Computed values

Te41Sb34Ge25 glass by r2SCAN+rVV10 (remark: a learned potential made the glass) → mass density (ρ) 5.800 g/cc, modulus of elasticity 27.4 GPa, mean number of nearest neighbours 2.93, average bond distance 2.783 Å, energy of formation ΔE_f 0.0681 eV/atom
Nb2O5–Al2O3–La2O3–SiO2 glass (44.9 mol% Nb2O5, 34.6 mol% Al2O3, 7.5 mol% La2O3, 13.1 mol% SiO2) by r2SCAN+rVV10 (remark: a learned potential made the glass) → mass density (ρ) 4.179 g/cc, modulus of elasticity 88.7 GPa, ⟨CN_cation⟩ 5.25, average bond distance 1.959 Å, energy of formation ΔE_f -3.04 eV/atom